Calculated properties

r2SCAN run on Ca2Zn3In (space group Fmmm, #69) finished: states at the Fermi level per eV per atom of its element (Ca 3d) = 0.58, states at the Fermi level per eV per atom of its element (Zn 3d) = 0.007, states at the Fermi level per eV per atom of its element (In 5s) = 0.024, states at the Fermi level per eV per atom of its element (In 5p) = 0.74
r2SCAN run on Ca3In2Ga4 (space group C2/m, #12) finished: states at the Fermi level per eV per atom of its element (Ca 3d) = 0.37, states at the Fermi level per eV per atom of its element (In 5s) = 0.032, states at the Fermi level per eV per atom of its element (In 5p) = 0.22, states at the Fermi level per eV per atom of its element (Ga 4s) = 0.035, states at the Fermi level per eV per atom of its element (Ga 4p) = 0.36
r2SCAN run on FeCoSi2 (space group P21, #4) finished: states at the Fermi level per eV per atom of its element (Fe 3d) = 0.37, states at the Fermi level per eV per atom of its element (Co 3d) = 0.10, states at the Fermi level per eV per atom of its element (Si 3p) = 0.023
r2SCAN run on Ca3Zn2Ga4 (space group C2/m, #12) finished: states at the Fermi level per eV per atom of its element (Ca 3d) = 0.32, states at the Fermi level per eV per atom of its element (Zn 3d) = 0.010, states at the Fermi level per eV per atom of its element (Ga 4s) = 0.016, states at the Fermi level per eV per atom of its element (Ga 4p) = 0.40
r2SCAN run on EuNi2P2 (space group I4/mmm, #139) finished: states at the Fermi level per eV per atom of its element (Eu 5d) = 0.31, states at the Fermi level per eV per atom of its element (Eu 4f) = 1.19, states at the Fermi level per eV per atom of its element (Ni 3d) = 0.51, states at the Fermi level per eV per atom of its element (P 3p) = 0.21
r2SCAN run on V4Cr3Rh (space group P4/mmm) finished: states at the Fermi level per eV per atom of its element (V 3d) = 0.49, states at the Fermi level per eV per atom of its element (Cr 3d) = 0.20, states at the Fermi level per eV per atom of its element (Rh 4d) = 0.27
r2SCAN run on NiPdP (space group P-62m, #189) finished: states at the Fermi level per eV per atom of its element (Ni 3d) = 0.73, states at the Fermi level per eV per atom of its element (Pd 4d) = 0.41, states at the Fermi level per eV per atom of its element (P 3p) = 0.51
r2SCAN run on Y5AuSe4 (space group I4/m, #87) finished: states at the Fermi level per eV per atom of its element (Y 4d) = 0.40, states at the Fermi level per eV per atom of its element (Au 5d) = 0.036, states at the Fermi level per eV per atom of its element (Se 4p) = 0.043
r2SCAN+rVV10 run on Y8Sn3SbTe4 (space group R-3m, #166) finished: states at the Fermi level per eV per atom of its element (Y 4d) = 0.28, states at the Fermi level per eV per atom of its element (Sn 5s) = 0.001, states at the Fermi level per eV per atom of its element (Sn 5p) = 0.11, states at the Fermi level per eV per atom of its element (Sb 5s) = 0.001, states at the Fermi level per eV per atom of its element (Sb 5p) = 0.051, states at the Fermi level per eV per atom of its element (Te 5s) = 0.001
r2SCAN run on La3CuZn3 (space group Imm2, #44) finished: states at the Fermi level per eV per atom of its element (La 5d) = 1.34, states at the Fermi level per eV per atom of its element (La 4f) = 0.15, states at the Fermi level per eV per atom of its element (Cu 3d) = 0.085, states at the Fermi level per eV per atom of its element (Zn 3d) = 0.012
r2SCAN run on TiAgIn (space group Cmcm, #63) finished: states at the Fermi level per eV per atom of its element (Ti 3d) = 0.75, states at the Fermi level per eV per atom of its element (Ag 4d) = 0.034, states at the Fermi level per eV per atom of its element (In 5s) = 0.016, states at the Fermi level per eV per atom of its element (In 5p) = 0.15
r2SCAN run on Ac2AgOsO8 (space group P-1, #2) finished: states at the Fermi level per eV per atom of its element (Ag 4d) = 0.36, states at the Fermi level per eV per atom of its element (Ac 6d) = 0.031, states at the Fermi level per eV per atom of its element (Ac 5f) = 0.016, states at the Fermi level per eV per atom of its element (Os 5d) = 0.45, states at the Fermi level per eV per atom of its element (O 2p) = 0.16
r2SCAN run on Ta4Ge2C (space group Pbam, #55) finished: states at the Fermi level per eV per atom of its element (Ta 5d) = 0.53, states at the Fermi level per eV per atom of its element (Ge 4s) = 0.009, states at the Fermi level per eV per atom of its element (Ge 4p) = 0.11, states at the Fermi level per eV per atom of its element (C 2p) = 0.052
r2SCAN run on Co3InSn5 (space group C2/m, #12) finished: states at the Fermi level per eV per atom of its element (Co 3d) = 0.13, states at the Fermi level per eV per atom of its element (In 5s) = 0.032, states at the Fermi level per eV per atom of its element (In 5p) = 0.15, states at the Fermi level per eV per atom of its element (Sn 5s) = 0.023, states at the Fermi level per eV per atom of its element (Sn 5p) = 0.13
r2SCAN run on YScPd2Al4 (space group Amm2, #38) finished: states at the Fermi level per eV per atom of its element (Y 4d) = 0.72, states at the Fermi level per eV per atom of its element (Sc 3d) = 0.90, states at the Fermi level per eV per atom of its element (Pd 4d) = 0.12, states at the Fermi level per eV per atom of its element (Al 3p) = 0.31
r2SCAN run on Ti2TaAuC (space group P4/mmm, #123) finished: states at the Fermi level per eV per atom of its element (Ti 3d) = 1.28, states at the Fermi level per eV per atom of its element (Ta 5d) = 1.05, states at the Fermi level per eV per atom of its element (Au 5d) = 0.16, states at the Fermi level per eV per atom of its element (C 2p) = 0.051
r2SCAN run on BaRu2Ge2 (space group Fddd, #70) finished: states at the Fermi level per eV per atom of its element (Ba 5d) = 0.15, states at the Fermi level per eV per atom of its element (Ru 4d) = 0.39, states at the Fermi level per eV per atom of its element (Ge 4s) = 0.013, states at the Fermi level per eV per atom of its element (Ge 4p) = 0.15
r2SCAN run on Fe2NiCu (space group Pmmm) finished: states at the Fermi level per eV per atom of its element (Fe 3d) = 0.49, states at the Fermi level per eV per atom of its element (Ni 3d) = 0.37, states at the Fermi level per eV per atom of its element (Cu 3d) = 0.14
r2SCAN+rVV10 run on KTi3Bi5 (space group P6/mmm, #191) finished: states at the Fermi level per eV per atom of its element (Ti 3d) = 0.89, states at the Fermi level per eV per atom of its element (Bi 6s) = 0.014, states at the Fermi level per eV per atom of its element (Bi 6p) = 0.30
r2SCAN run on IrGe2 (space group C2/m, #12) finished: states at the Fermi level per eV per atom of its element (Ir 5d) = 0.40, states at the Fermi level per eV per atom of its element (Ge 4s) = 0.042, states at the Fermi level per eV per atom of its element (Ge 4p) = 0.22
r2SCAN run on VCoSi (space group P21/m) finished: states at the Fermi level per eV per atom of its element (V 3d) = 0.70, states at the Fermi level per eV per atom of its element (Co 3d) = 0.49, states at the Fermi level per eV per atom of its element (Si 3p) = 0.061
r2SCAN run on CaGa2Ge (space group Pnma, #62) finished: states at the Fermi level per eV per atom of its element (Ca 3d) = 0.20, states at the Fermi level per eV per atom of its element (Ga 4s) = 0.030, states at the Fermi level per eV per atom of its element (Ga 4p) = 0.18, states at the Fermi level per eV per atom of its element (Ge 4s) = 0.064, states at the Fermi level per eV per atom of its element (Ge 4p) = 0.15
r2SCAN run on Sc3MgRu4 (space group R-3m, #166) finished: states at the Fermi level per eV per atom of its element (Sc 3d) = 0.28, states at the Fermi level per eV per atom of its element (Ru 4d) = 1.23
r2SCAN run on Zr3Cu4Sn4 (space group I-42m) finished: states at the Fermi level per eV per atom of its element (Zr 4d) = 0.055, states at the Fermi level per eV per atom of its element (Cu 3d) = 0.006, states at the Fermi level per eV per atom of its element (Sn 5s) = 0.001, states at the Fermi level per eV per atom of its element (Sn 5p) = 0.024
r2SCAN run on UTcC2 (space group Pnma) finished: states at the Fermi level per eV per atom of its element (U 6d) = 0.12, states at the Fermi level per eV per atom of its element (U 5f) = 1.17, states at the Fermi level per eV per atom of its element (Tc 4d) = 0.52, states at the Fermi level per eV per atom of its element (C 2p) = 0.070
r2SCAN run on BaAuGa (space group P-6m2, #187) finished: states at the Fermi level per eV per atom of its element (Ba 5d) = 0.34, states at the Fermi level per eV per atom of its element (Au 5d) = 0.070, states at the Fermi level per eV per atom of its element (Ga 4s) = 0.039, states at the Fermi level per eV per atom of its element (Ga 4p) = 0.73
r2SCAN run on Hf4NiPd (space group P4/mcc) finished: states at the Fermi level per eV per atom of its element (Hf 5d) = 0.72, states at the Fermi level per eV per atom of its element (Ni 3d) = 0.40, states at the Fermi level per eV per atom of its element (Pd 4d) = 0.086
r2SCAN run on Mg7Ga2 (space group P-31m) finished: states at the Fermi level per eV per atom of its element (Ga 4s) = 0.077, states at the Fermi level per eV per atom of its element (Ga 4p) = 0.42
r2SCAN run on V2Ni (space group P42/mnm, #136) finished: states at the Fermi level per eV per atom of its element (V 3d) = 1.11, states at the Fermi level per eV per atom of its element (Ni 3d) = 0.65
r2SCAN run on PuRe2SiC (space group Cmcm, #63) finished: states at the Fermi level per eV per atom of its element (Pu 6d) = 0.37, states at the Fermi level per eV per atom of its element (Pu 5f) = 1.12, states at the Fermi level per eV per atom of its element (Re 5d) = 0.62, states at the Fermi level per eV per atom of its element (Si 3p) = 0.14, states at the Fermi level per eV per atom of its element (C 2p) = 0.11
r2SCAN+rVV10 run on VSe4I (space group C2/c, #15) finished: states at the Fermi level per eV per atom of its element (V 3d) = 0.74, states at the Fermi level per eV per atom of its element (Se 4p) = 0.046, states at the Fermi level per eV per atom of its element (I 5p) = 0.27
r2SCAN run on Mg2Mn3TiS8 (space group C2/m) finished: states at the Fermi level per eV per atom of its element (Mn 3d) = 0.33, states at the Fermi level per eV per atom of its element (Ti 3d) = 0.30, states at the Fermi level per eV per atom of its element (S 3p) = 0.20